Calculated properties

| crystal | symmetry | case | functional | E$_{vac}$ − E$_{CBM}$ [eV] |
|---|---|---|---|---|
| AmOCl (americium oxychloride) | P4/nmm, #129 | (100) surface, 9.9 Å film | PBEsol+U | 3.54 |
| Bi$_{5}$S$_{2}$SbTe$_{7}$ | Cm, #8 | sheet, 1 layer | r²SCAN+D3(BJ) | 4.45 |
| SnH2F2 | P21 | sheet, 1 layer | r²SCAN-L | 1.72 |
| plattnerite (lead dioxide) | - | (100) surface, 12.5 Å film | N12 | 7.34 |